the (11-20) trigonal Hg1 S1 Sn1 surface in P3m1 (t_film = 7.9 Å) was studied in HSE06, where its valence band maximum below the vacuum level equals 5.06 eV.
Te-site Br (site 2 of 6) in trigonal Be3 Cd1 Te6 Zn2 in P3m1 (1 of 24 replaced) was studied in PBEsol (remark: doubtful: the moment doesn't fit the electron count, so bands are partly filled on this k-mesh), where its net spin magnetisation per cell equals 0.557 μB and its maximum spin magnetic moment on a single atom equals 0.032 μB.
Within PBEsol, monoclinic ordered Ba0.5Ca0.5IrO4 in C2 (remark: doubtful: the cell and its end members may not have kept one structure) is found to have a formation energy referenced to the C2/c phases of BaIrO4 and CaIrO4 of 11.05 meV/atom.
A neutral Si vacancy in Sr2Mg2SiGe in P4mm (24-atom cell) was studied in r²SCAN+D3(BJ)-ATM, where its density of states within about 0.4 eV of the Fermi energy equals 0.316 states/eV per atom.
Within PBEsol, the (110) orthorhombic O1 Sr2 Te1 surface in Cmcm (t_film = 16.2 Å) is found to have a valence band maximum below the vacuum level of 4.34 eV.
Au-site Pd in orthorhombic Al1 Au1 Cu1 in Ama2 (1 of 12 replaced) was studied in r²SCAN+SOC, where its density of states within about 0.4 eV of the Fermi energy equals 0.259 states/eV per atom.
the (11-20) trigonal As1 K1 O6 Se1 surface in P312 (t_film = 7.3 Å) was studied in MS-B86bl, where its valence band maximum below the vacuum level equals 7.09 eV.
Mg-site Y in geikielite (magnesium metatitanate) in R-3 (1 of 8 replaced) was studied in SevenNet-0+D3(BJ) (machine-learned potential), where its substitution energy equals -1.25 eV.
tetragonal Co2 Hf2 Ir1 in P4/mbm was studied in PET-OMat-S (machine-learned potential), where its Hill shear modulus equals 57.11 GPa, its aggregate Young's modulus Y (VRH) equals 155.3 GPa, its elastic modulus C11 equals 264.4 GPa, its elastic modulus C12 equals 169.1 GPa, its elastic modulus C13 equals 148.1 GPa and its elastic modulus C33 equals 216.6 GPa.
Within optPBE-vdW, Ga substituting for Sn (next to 2 Ag, 6 Cu and 4 Ni) in Ni4AgCu4Sn3 in Cm (1 in 9) is found to have a density of states within about 0.4 eV of the Fermi energy of 0.524 states/eV per atom.
tetragonal C1 Ge1 Si1 in I41md was studied in LDA, where its density of states within about 0.2 eV of the Fermi energy equals 0.136 states/eV per atom.
Within vdW-DF-C09, RbLiSe in P4/nmm (remark: doubtful: it includes the strain energy of another functional's geometry) is found to have a formation energy of -1.37 eV/atom.
the (010) monoclinic Au1 In1 Ni1 Sn1 surface in C2/m (t_film = 8.3 Å) was studied in r²SCAN+rVV10, where its density of states within about 0.2 eV of the Fermi energy equals 0.546 states/eV per atom.
monoclinic C1 Ge3 Si2 in Cm was studied in LDA, where its calculated energy gap equals 0.00 eV.
Within r2SCAN, the (010) orthorhombic La1 O6 Sc2 Y1 surface in Pmn21 (t_film = 11.5 Å) is found to have a surface energy of 1.29 J m-2.
Within PBEsol, the (11-20) trigonal Cd2 Mg1 S2 Te1 surface in P3m1 (t_film = 4.2 Å) is found to have a calculated direct band gap of 2.458 eV.
Within HSEsol+SOC, the (010) monoclinic Ag2 Ge1 Te3 surface in Cc (t_film = 20.0 Å) is found to have a calculated direct band gap of 0.543 eV.
the (100) tetragonal Cu2 Si2 Zr1 surface in I4/mmm (t_film = 9.3 Å) was studied in HSE06, where its density of states within about 0.2 eV of the Fermi energy equals 0.384 states/eV per atom.
trigonal K1 Na1 Rb1 Sb1 in P-3m1 was studied in DD-r²SCANH, where its calculated largest eigenvalue gap in the neighborhood of the Fermi level equals 1.392 eV and its calculated occupied-unoccupied gap equals 1.392 eV.
A neutral Zr interstitial in ScZrPd4Ga2 in P-6m2 (32-atom cell, from the pure elements) was studied in PBEsol, where its ΔE_f equals 0.24 eV.
Within HSE06, Si-site Ga (site 5 of 5) in trigonal Co2 Hf1 Ni1 Si5 in P3m1 (1 of 20 replaced) is found to have a substitution energy of 0.32 eV.
Within PBEsol, orthorhombic ordered Sn0.2Ge0.8 in Imma is found to have a density of states within about 0.4 eV of the Fermi energy of 0.079 states/eV per atom.
Within MACE-MPA-0 (machine-learned potential), tetragonal Ga1 Na1 Te2 in I-42d is found to have a bulk modulus B of 20 GPa.
Al-site In (3-fold site) in hexagonal Al5 Ba3 in P63/mmc (1 of 20 replaced) was studied in r²SCAN+SOC, where its substitution energy equals -0.52 eV.